Computed values

1. orthorhombic Nb2SiN (Amm2, No. 38): PBE volume 14.2 A^3/atom